- chalcopyrite LiInSe2 (110) (I-42d), 8.4 Å film: HSE06@PBE theoretical band gap 2.76 eV [measured: bulk LiInSe2 (Pna21): band gap = 2.86 eV]
- LiFeP (100) (P4/nmm), 9.2 Å film: r²SCAN+rVV10 (remark: doubtful) theoretical band gap 0.00 eV